| Compound | Space group | System | Method | Result |
|---|---|---|---|---|
| rhombohedral BiRuO3 | R3m, #160 | - | GGA-PBE | energy of formation -0.80 eV/atom |
| cubic TiSe2 | Fm-3m, #225 | under an applied pressure of 2 GPa | LDA | density of states within about 0.2 eV of the Fermi level 1.106 states/eV per atom; mean Fermi velocity 2.435 10⁵ m/s; spin polarisation near the Fermi level 62.22 %; largest spin moment on one atom 0.285 μB |
| TiTaSiGe | Pmm2 | -1.6% biaxial strain in the (010) plane | GGA-PBEsol | longest distance from Ta to its first shell of neighbours 3.099 Å; strain normal to the (010) plane 1.617 % |
| orthorhombic Al4P2AsSb | Pmm2, #25 | under uniaxial strain of +2% in the [010] direction | r²SCAN | energy relative to the unstrained cell 3.249 meV/atom; uniaxial stress, positive in tension 2.259 GPa |